With DFT-HSE06, we obtain for V_O defect in the interface region of a-Al2O3 on a-InGa3Zn2O8 (z = 2.6 Å into a-InGa3Zn2O8 (z = 0 at interface 1), bonding neighbors: 1 Ga, 2 Zn, EF = 0 at the a-InGa3Zn2O8 VBM, O2 molecules as chemical potential reference) (remark: one site in one model; not checked against measurements) a formation energy of the defect with charge q = +1 of 1.24 eV and a formation energy of the defect with charge q = 0 of 3.31 eV. With optB88-vdW//rev-vdW-DF2, we obtain for CCHCHCCHC on the silicon-terminated (021) surface of C49-phase TiSi2 (lattice parameters a < c < b) (remark: the same calculation in rev-vdW-DF2 missed its lab check) a formation energy referenced to gas-phase CH4 and H2 of 6.93 eV.